crystal; symmetry; functional; result
Ho₆MnTe₂; P6̄2m; r²SCAN+rVV10; "average Bader volume of Ho 21.9 Å^3; average Bader volume of Mn 30.7 Å^3; average Bader volume of Te 37.6 Å^3"
V₁₃Rh₃; Amm2; r²SCAN; "average Bader volume of V 12.0 Å^3; average Bader volume of Rh 18.6 Å^3"
C₁₆H₂₄CoN₂O₁₄S₂; P1̄; r²SCAN+rVV10; "average Bader volume of N 7.1 Å^3; average Bader volume of H 3.7 Å^3; average Bader volume of Co 9.4 Å^3; average Bader volume of C 9.4 Å^3; average Bader volume of O 16.6 Å^3; average Bader volume of S 24.5 Å^3"
Ce4Co2Sn5; C2/m; r²SCAN; "average Bader volume of Ce 23.9 Å^3; average Bader volume of Co 16.6 Å^3; average Bader volume of Sn 30.5 Å^3"
C₈H₁₀N₂; P2₁/c; r²SCAN+rVV10; "average Bader volume of C 8.2 Å^3; average Bader volume of H 6.1 Å^3; average Bader volume of N 21.8 Å^3"
Na2RhO2F; P-3m1; r²SCAN; "average Bader volume of Na 7.5 Å^3; average Bader volume of Rh 12.5 Å^3; average Bader volume of O 11.6 Å^3; average Bader volume of F 15.6 Å^3"
Sr₂CoO₄; Pmmn; r²SCAN+U; "average Bader volume of Sr 16.1 Å^3; average Bader volume of Co 6.8 Å^3; average Bader volume of O 13.2 Å^3"
IrAuSn4; P4/mmm; r²SCAN; "average Bader volume of Ir 24.7 Å^3; average Bader volume of Au 25.3 Å^3; average Bader volume of Sn 22.2 Å^3"
C₁₂H₈Br₂N₂O₂Os; Pc; r²SCAN+rVV10; "average Bader volume of N 11.9 Å^3; average Bader volume of H 6.2 Å^3; average Bader volume of Os 14.4 Å^3; average Bader volume of C 10.6 Å^3; average Bader volume of O 20.6 Å^3; average Bader volume of Br 38.9 Å^3"
RuIr₂; I4/mmm; r²SCAN; "average Bader volume of Ru 12.6 Å^3; average Bader volume of Ir 14.6 Å^3"
CoAl3; P63/mmc; r²SCAN; "average Bader volume of Co 29.6 Å^3; average Bader volume of Al 8.5 Å^3"
C19H13ClN2; P-1; r²SCAN+rVV10; "average Bader volume of C 10.1 Å^3; average Bader volume of H 6.6 Å^3; average Bader volume of N 16.6 Å^3; average Bader volume of Cl 31.4 Å^3"
BaLaRuIn₂; P4/mmm; r²SCAN; "average Bader volume of Ba 32.0 Å^3; average Bader volume of La 26.1 Å^3; average Bader volume of Ru 23.9 Å^3; average Bader volume of In 34.6 Å^3"
PdSnP; P21/c; r²SCAN; "average Bader volume of Pd 17.9 Å^3; average Bader volume of Sn 20.7 Å^3; average Bader volume of P 19.3 Å^3"
BaGeSe3; Cmce; r²SCAN+rVV10; "average Bader volume of Ba 27.9 Å^3; average Bader volume of Ge 15.7 Å^3; average Bader volume of Se 33.6 Å^3"
Cs₂CrI₄; I4/mmm; r²SCAN+U+rVV10; "average Bader volume of Cs 40.5 Å^3; average Bader volume of Cr 13.6 Å^3; average Bader volume of I 49.8 Å^3"